According to HSE, monoclinic ZrCrNi$_{4}$Te$_{6}$ (Pm) (on the lattice of ZrTiNi4Te6) (remark: doubtful) has a calculated E$_{g}$ of 0.00 eV. At the SevenNet-0 (machine-learned potential) level, tetragonal Y$_{2}$AuPt$_{3}$ (P4mm) shows a lowest zone-centre optic mode frequency (negative when imaginary) of 35.03 cm-1. At the r²SCAN+rVV10 level, trigonal InSnCrCl$_{6}$ (P3) (+1.5% shear strain between [1-100] and [11-20]) shows an average nearest-neighbor distance ⟨d$_{NN}$⟩ of 2.471 Å, a shortest bond length from Sn to its first coordination sphere of 2.690 Å and a distance from Sn to its farthest first-shell neighbor of 3.157 Å. According to PBE+U, orthorhombic Gd$_{3}$Ni$_{2}$Au (Pnma) has a magnetic moment per atom of 3.68 μB per atom.